- CaZrN2 (R-3m, No. 166): M06-SX theoretical bandgap energy 1.66 eV
- Lu2InSn3O6 (C2/m, No. 12): DFT-r2SCAN (remark: without LO-TO splitting) top zone-centre optical mode 564 cm⁻¹
- Al4N3P (P-43m, No. 215), +1.5% equibiaxial strain in (001): PET-MAD-S 1.6 (machine-learned potential) E_strained − E_unstrained 4.515 meV per atom, mean in-plane stress (negative in compression) 3.726 GPa
- Ba4Hf3O10 (I4/mmm, No. 139): OFR2 mean atomic volume 15.1 Å3/atom
- Co2FeZn (P4/mmm, No. 123): r²SCAN+SOC total magnetic moment per atom 1.53 Bohr magnetons per atom
- MgZn4Se3Te2 (R3m): PET-MAD-S 1.6 (machine-learned potential) softest optical mode frequency at q = 0 (negative if unstable) 28.94 cm⁻¹
- InAl5P6 (P3m1, No. 156): DFT-PBEsol conduction-band effective mass 0.40 mₑ
- Rh2As (Fm-3m, No. 225): HSE12 D(E) averaged from about 0.2 eV below to about 0.2 eV above EF 0.241 states/eV per atom, average vF 11.82 10⁵ m/s